| formula | space group | case | functional | remark | result |
|---|---|---|---|---|---|
| aluminium nitride | - | vacancy-scandium pair (Va_{Al}–Sc_{Al}), M_tot = 1 μ_B at q = -2, M_tot = 0 μ_B at q = -3, metastable state at q = -2 | DD-r2SCAN | - | configuration coordinate displacement ΔQ for the -2/-3 transition 1.61 amu^½ Å; maximum atomic displacement between charge states -2 and -3 0.20 Å |
| second saddle point along the aqueous acid-hydrolysis pathway for Ge-O bond scission in Ge(OH)3-OGe(OH)3 by H3O⁺ (GeO2 cluster model) | - | 1 further explicit water, etchant at 1 mol/L, associative path; at this point: H transfer | ωB97M-V/SMD//B3LYP-D4 | - | WBI of the Ge–O bond to the leaving group 0.54; IAO charge on the central Ge atom 1.76 e; partial charge on the leaving oxygen from intrinsic atomic orbital analysis -0.85 e |
| otherwise clean 2×2-reconstructed GaAs(111)A | - | reaction C(CH3)3* → H* + CH2C(CH3)2(g) (β-hydride elimination; the group's β H atom goes to a surface As atom that is bonded to its site) at two bonded surface atoms (Ga-C(CH3)3 and bare As), 1.66 nm² supercell | transition-state theory on rev-vdW-DF2//r2SCAN+rVV10 | not checked against measurements | log10(k/s⁻¹) at 400 °C -1.5; log10(k/s⁻¹) at 550 °C 1.1; log10(k/s⁻¹) at 700 °C 3.0 |
| hafnium zirconate | Pc | tantalum on the hafnium site, μ_tot(q = 0) = 1 μB, μ_tot(q = -1) = 2 μB | DD-r2SCAN + one-dimensional multiphonon theory with HSE06 coupling | from an extrapolated curve; such values missed their lab check badly, and real capture can be far faster | direct MPE electron capture cross section at 300 K (initial charge 0) 5.9e-15 cm² |